Calculated properties

We ran HSE06+D3(BJ) on H at an interstitial site near the interface between the MoS2 monolayer and its amorphous SiO2 overlayer (0.4 Å inside 1L MoS2 from interface #2, 1 O neighbours at charge +1, 1 S neighbours at charge -1) (remark: one site in one model; a metastable level; includes a wider rearrangement of the stack; this method missed its lab check; includes rebonding) and found that its vertical level for charge 0 → +1 above the VBM of monolayer MoS2 is 0.71 eV, its E_rel (q: 0 → +1, after the vertical transition) is 1.22 eV and its offset ΔQ of the potential energy minima in the configuration coordinate diagram, +1/0 is 5.2 amu^½ Å.